First-principles data

compound; case; theory; remark; result
surface reaction CNH2_ads → CNH_ads + H_ads on single-crystal Ru(0001); -; r²SCAN+rVV10//rev-vdW-DF2; the same calculation in rev-vdW-DF2 missed its lab check; activation energy from the adsorbed reactant 1.25 eV
dissociation of adsorbed SiClN(CH3)2 into SiN(CH3)2* and Cl* on Si-terminated NiSi2(111); -; r²SCAN+rVV10//rev-vdW-DF2; the same calculation in rev-vdW-DF2 missed its lab check; activation energy from the adsorbed reactant 0.70 eV
H loss from adsorbed Mo(NH3)(CO)2 to give Mo(NH2)(CO)2* and H* on β-Mo2N(001) with Mo/N termination; -; rev-vdW-DF2; "this method missed its lab check; the surface itself rearranges"; activation energy from the adsorbed reactant 1.09 eV
surface reaction MoO2F2_ads → MoO2F_ads + F_ads on single-crystal Mo(321); -; r²SCAN+rVV10//rev-vdW-DF2; "the same calculation in rev-vdW-DF2 missed its lab check; it probably has a faster way to split"; "activation energy from the adsorbed reactant 0.48 eV; transition-state energy relative to the gas-phase reactant -5.39 eV"
CH2CHCH* ⟶ CHCHCH* + H* at the Ni-terminated (100) facet of δ-phase Ni2Si (lattice constants b < a < c); -; optB88-vdW//rev-vdW-DF2; the same calculation in rev-vdW-DF2 missed its lab check; activation energy from the adsorbed reactant 0.60 eV
surface reaction CH2CH_ads → C2H2_ads + H_ads on single-crystal Cu(111); -; rev-vdW-DF2; this method missed its lab check; activation energy from the adsorbed reactant 0.83 eV
bond-breaking step that turns adsorbed CNH2 into adsorbed CNH plus hydrogen adatom on Al/Co-terminated CoAl(110); -; r²SCAN+rVV10//rev-vdW-DF2; "the same calculation in rev-vdW-DF2 missed its lab check; the slab's lower magnetic state isn't used"; activation energy from the adsorbed reactant 1.40 eV
the reaction Al(N(CH3)2)(Me-amd)* → Al(N(CH3)2)* + Me-amd* on Al/Ni-terminated NiAl(110); Me-amd: N,N'-dimethylacetamidinate; RPBE//rev-vdW-DF2; "the saddle has no imaginary mode on a rigid slab; DFT didn't follow the whole path"; activation energy from the adsorbed reactant 1.28 eV
Ti–ligand bond scission in Ti(N(CH3)2)Cl2* giving TiCl2* + N(CH3)2* over Al-terminated Al3Ti(110); -; RPBE//rev-vdW-DF2; -; activation energy from the adsorbed reactant 0.85 eV
dissociation of adsorbed SiBrCl3 into SiBrCl2* and Cl* on Si-terminated NbSi2(10-12); -; rev-vdW-DF2; this method missed its lab check; "activation energy from the adsorbed reactant 0.41 eV; transition-state energy relative to the gas-phase reactant -0.03 eV"
cyclo[C(CHC)CCHCHCH]* → cyclo[C(CHC)CCCHCH]* + H* on Ir(111); -; optB88-vdW//rev-vdW-DF2; the same calculation in rev-vdW-DF2 missed its lab check; activation energy from the adsorbed reactant 1.01 eV
chlorine transfer from adsorbed SiCl2OC(CH3)(CHC(CH3)(O)) to the Ru/Si-terminated (110) surface of CsCl-structured RuSi (forming SiClOC(CH3)(CHC(CH3)(O))* + Cl*); -; rev-vdW-DF2; "this method missed its lab check; the saddle has no imaginary mode on a rigid slab"; activation energy from the adsorbed reactant 0.64 eV
the reaction SiCl2F2* → SiClF2* + Cl* on Co/Si-terminated CoSi(100); -; r²SCAN+rVV10//rev-vdW-DF2; "the same calculation in rev-vdW-DF2 missed its lab check; an adsorbed state has a lower form, perhaps behind a barrier; DFT didn't follow the whole path; the slab's lower magnetic state isn't used"; activation energy from the adsorbed reactant 0.31 eV
dissociation of adsorbed CH3CH2CH into adsorbed CH3CH2C and an adsorbed H atom on Si-terminated PtSi(011) (axes b < a < c); -; optB88-vdW//rev-vdW-DF2; the same calculation in rev-vdW-DF2 missed its lab check; activation energy from the adsorbed reactant 1.59 eV
the reaction Al(hfac)(CH3)* → Al(hfac)* + CH3* on Rh(111); hfac: hexafluoroacetylacetonate; RPBE//rev-vdW-DF2; -; activation energy from the adsorbed reactant 0.77 eV
reaction Cu(hfac)2* → Cu(hfac)* + hfac* on Al-terminated θ-CuAl2(001) precovered with 2.7 C2H5 per nm²; 1.83 nm² cell, hfac: hexafluoroacetylacetonate; RPBE//rev-vdW-DF2; "the surface itself rearranges; it may split as it lands; DFT didn't follow the whole path"; activation energy from the adsorbed reactant 0.26 eV
the reaction SiBrCH3* → CH3* + SiBr* on Si-terminated hexagonal MoSi2(10-11); -; rev-vdW-DF2; this method missed its lab check; activation energy from the adsorbed reactant 1.18 eV
reaction SiN(CH3)2* → N(CH3)2* + Si* on Si/Ti-terminated C54-TiSi2(131) (axes a < b < c); -; RPBE//rev-vdW-DF2; -; activation energy from the adsorbed reactant 0.28 eV
reaction AlH3(N(CH3)3)* → AlH2(N(CH3)3)* + H* on Al-terminated RuAl(100) precovered with 14.9 Al per nm²; lateral cell area: 1.07 nm²; rev-vdW-DF2; "this method missed its lab check on clean surfaces' barriers; a bond is so stretched that an adsorbate may be little more than its pieces; an adsorbed state may be short-lived; the layer is metastable"; activation energy from the adsorbed reactant 0.11 eV
reaction Ta((CH3)3CN)(N(CH3)2)3* → Ta((CH3)3CN)(CH3NCH2)(N(CH3)2)2* + H* on Al-terminated Al3Ta(110); -; optB88-vdW//rev-vdW-DF2; "the same calculation in rev-vdW-DF2 missed its lab check; the barrier may be too low, as DFT didn't follow the whole path"; "activation energy from the adsorbed reactant 1.22 eV; transition-state energy relative to the gas-phase reactant -1.48 eV"
bond-breaking step that turns adsorbed SiH2CH3 into adsorbed SiHCH3 plus hydrogen adatom on Ni/Si-terminated NiSi(111); -; r²SCAN+rVV10//rev-vdW-DF2; the same calculation in rev-vdW-DF2 missed its lab check; activation energy from the adsorbed reactant 0.31 eV
the reaction MoOI4* → MoI4* + O* on Si-terminated Mo3Si(110); -; rev-vdW-DF2; this method missed its lab check; "activation energy from the adsorbed reactant 0.41 eV; transition-state energy relative to the gas-phase reactant -3.88 eV"
bond-breaking step that turns adsorbed Ti(NH2)Cl4 into adsorbed Ti(NH)Cl4 plus hydrogen adatom on N/Ti-terminated TiN(100); -; RPBE//rev-vdW-DF2; -; activation energy from the adsorbed reactant 1.39 eV
CHCHCHCHC* → CHCHCH* + CHC* on Al/Ir-terminated IrAl(110); -; rev-vdW-DF2; this method missed its lab check; activation energy from the adsorbed reactant 1.02 eV